## amorphous InGaZnO4 with a low mass density of 5.53 g cm⁻³, O atom (neighbours Zn at 1.97 Å (which has 4 O), In at 2.02 Å (5 O), In at 2.11 Å (5 O); H at 1.98 Å; 1.98 Å from the defect) with the most spin in its sphere at interstitial H (charge 0; as H on metal; nearest metals In at 2.1 Å, In at 2.7 Å, In at 2.8 Å, Zn at 3.0 Å and In at 3.4 Å)
HSE06 on r2SCAN geometries results
remark: a learned potential made the glass; this form is never the stable one in HSE06
spin-up minus spin-down s-electron count in the atomic PAW sphere: 0.009 electrons
atomic p spin population (PAW sphere): 0.272 electrons